Computed values

hydroxylated (001) surface of monoclinic HfO2 with 7.6 bridging OH groups per nm², Hf atom (bonded to 4 N, and to 2 O of the surface) of intact adsorbed Hf(NMe2)4, adsorbate coverage of 0.95 per nm² by r2SCAN ΔSCF on r2SCAN+rVV10 geometries (remark: its lab check passed, but had no case like this; its calibration, in a metal, may not carry over; at best metastable, as a reacted form is lower; less sure for a transition metal in a compound) => core-level Hf 4f7/2 binding energy (from the vacuum level of the adsorbate-free surface, calibrated to one measured line) 20.84 eV